LDA run on Zn4SiGe3N8 in P1 finished: hole effective mass (harmonic mean over directions) = 1.167 m_0
GGA-PBEsol run on Al6P3As2Sb in C2 finished: hole effective mass (harmonic mean over directions) = 0.273 m_0
r2SCAN+D3(BJ) run on InTeI in P2_1/c, atomically thin sheet, 2 layers finished: hole effective mass (harmonic mean over directions) = 1.221 m_0
GGA-PBE run on YLaGe2O7 in C2 finished: hole effective mass (harmonic mean over directions) = 2.024 m_0
GGA-PBE run on CaAlGa3O7 in P1 (remark: doubtful) finished: hole effective mass (harmonic mean over directions) = 1.790 m_0
GGA-PBEsol run on YInGa3Al3N8 in Pm (remark: doubtful) finished: hole effective mass (harmonic mean over directions) = 1.135 m_0
r²SCAN run on silicon monoarsenide (SiAs), atomically thin sheet finished: hole effective mass (harmonic mean over directions) = 0.437 m_0
PBE+D3(BJ) run on FeOCl-type zirconium nitride bromide, atomically thin sheet, 1 layer finished: hole effective mass (harmonic mean over directions) = 0.496 m_0